Calculations on Ruddlesden-Popper O$_4$Sr$_2$Zr (I4/mmm, #139) (-0.8% [001] uniaxial strain) with DFT-LDA (remark: doubtful) yield an electron effective mass of 0.50 m_e.
Calculations on CoNi$_2$PtSi$_4$ (Pm, #6) with GGA-PBEsol yield a D$_{calc}$ of 8.048 g/cm3, a mean nearest-neighbor separation of 2.284 angstrom, a length of lattice vector a of 5.179 angstrom, a b of 3.380 angstrom, a unit cell dimension c of 5.702 angstrom and an interaxial angle β in the conventional cell of 90.44 deg.
Calculations on 8H-zinc(II) sulfide (+1.2% biaxial strain parallel to (0001)) with r2SCAN meta-GGA yield a strain energy of 2.687 meV atom⁻¹ and a ⟨σ$_∥$⟩ (tension positive) of 1.992 GPa.
Calculations on Mg2LuTaO6 (P4/mmm) with GGA-PBEsol yield a cell volume per atom of 13.4 A^3/atom.
With GGA-PBEsol, we obtain for Co4OsN4 (P-43m) (remark: doubtful) a mean density of states in a window of roughly ±0.2 eV centred on E$_F$ of 0.570 states/eV per atom.
With GGA-PBE, we obtain for ordered Sc$_{0.5}$Ga$_{0.5}$N (R$\bar{3}$m, #166) (using the ScInN$_2$ cell parameters) a mean nearest-neighbor separation of 2.296 angstrom and a mean distance between the gallium site and the 6 closest atoms of 2.288 angstrom.
With GGA-PBE, we obtain for MgSe$_3$Zn$_2$ (Imm2, #44) an electron effective mass of 0.13 m_e.
With PW91, we obtain for Ge5Si3 (P3m1) a computed minimum vertical band gap of 0.343 eV.
Calculations on cadmium indium selenide (Aem2, #39) with MACE-MPA-0 (machine-learned potential) yield a formation energy per atom of -0.58 eV atom⁻¹.
With GGA-PBEsol, we obtain for Cd2SSe (Pm) (-1.5% uniaxial strain along [100]) a cell volume per atom of 26.4 A^3/atom.
With PBE0@PBE, we obtain for AsLi$_6$NbO$_8$ (P2, #3) a computed bandgap of 5.86 eV.
With GGA-PBEsol, we obtain for C$_2$VZr (P4/mmm, #123) (+3% biaxial strain parallel to (001)) a perpendicular strain ε$_⊥$ along the (001) normal of -1.115 %.
Calculations on NbO$_6$SnSr$_2$ (P4/mmm, #123) with SevenNet-l3i5 (machine-learned potential) yield a K$_0$ of 148 GPa.
With r2SCAN meta-GGA, we obtain for Al$_2$O$_6$SrZr (I$\bar{4}$2m, #121) an electron effective mass of 1.24 m_e.
With r2SCAN meta-GGA, we obtain for Zn$_3$Zr (I4/mmm, #139) (using the ZrAl$_3$ cell parameters) a mean nearest-neighbor separation of 2.769 angstrom and a mean distance between the zinc site and the 12 closest atoms of 2.907 angstrom.
When MnNiSb (F-43m) is measured, the ordered moment is 3.85 μB (half-Heusler, for Mn, spin moment only, XMCD sum rules). Calculations on half-Heusler MnNiSb (F$\bar{4}$3m, #216) with r2SCAN meta-GGA yield a mean density of states in a window of roughly ±0.2 eV centred on E$_F$ of 0.290 states/eV per atom, an average v$_F$ of 7.716 10⁵ m/s, a spin polarization near the Fermi level of 56.49 % and a largest local spin magnetic moment μ$_{spin}$ of 3.880 μ_B.